Ba2ZnWO6 (Fm-3m) was studied in r2SCAN meta-GGA, where its D_calc equals 7.67 g/cm³, its energy above the convex hull of competing phases equals -17 meV per atom and its cohesive energy E_c equals 5.76 eV per atom.
Within r2SCAN meta-GGA, TlBaLaF₆ (P6̄) is found to have a total magnetic moment per atom of 0.0 μB/atom.
Ac₃GaO₆ (Cmc2₁) was studied in r2SCAN meta-GGA, where its formation enthalpy equals -3.3 eV per atom.
CsAuSi (Immm) was studied in r2SCAN meta-GGA, where its total magnetic moment per atom equals 0.0 μB/atom.
Within r2SCAN meta-GGA, MgCuSn (F-43m) is found to have a formation enthalpy of 0.1 eV per atom.
Within Boltzmann equation in r2SCAN, SrCa₂Bi₂ (P3̄m1) (temperature: 300) is found to have a r2SCAN BTE lattice thermal conductivity at room temperature, averaged over x, y and z of 2.28 W/m·K.
Cs₄Br₉Cl₃ (R3m) was studied in r2SCAN+rVV10, where its formation enthalpy equals -1.2 eV per atom.
Within r2SCAN meta-GGA, Mg₂Ni₃Sn₂ (R3m) is found to have a D_calc of 6.86 g/cm³, a cohesive energy E_c of 3.69 eV per atom and a density of states at the Fermi level of 0.493 per eV per atom.
K2CdGe2F12 (R3m) (gap: G0W0) was studied in the Bethe-Salpeter equation (on r2SCAN's bands, from G0W0's gap), where its theoretical excitation energy of the lowest bright exciton (using the G0W0 quasiparticle gap) equals 8.31 eV.
Cu3Au-type TiIr₃ was studied in GGA-PBEsol, where its bulk resistivity at room temperature equals 12 μΩ cm.
InThTe (P4/nmm) was studied in GGA-PBEsol, where its electrical resistivity of a square nanowire 8 nm wide at room temperature equals 35.4 μΩ cm.
Within a calculation of effective masses (r2SCAN on HSE06+D3's structure, without spin-orbit coupling), MgGeSb₂I₄ (P3m1) is found to have a ⟨m_h*⟩ of 1.13 m₀, an electron effective mass for density of states calculations of 0.94 m₀, a m*_e along the lightest axis of 0.30 m₀, a heaviest principal electron mass of 1.36 m₀, a CB to CB+1 separation ΔE at the CBM k-point of 0.29 eV and a hole DOS mass of 0.99 m₀.
Within r2SCAN+rVV10, CsKNi₃As₃ (Amm2) is found to have a formation enthalpy of -0.4 eV per atom.
Ni₃Be₂Si₂ (R3̄m) was studied in GGA-PBEsol, where its atomic volume equals 10 Å^3/atom.
TiWO4 (C2/m) was studied in r2SCAN meta-GGA, where its theoretical electronic band gap equals 0.0 eV.
CaCuI₃ (C2/m) was studied in DD-r2SCANH with spin-orbit coupling, where its excess of the smallest direct bandgap over the fundamental bandgap at the DD-r2SCANH level equals 0.05 eV.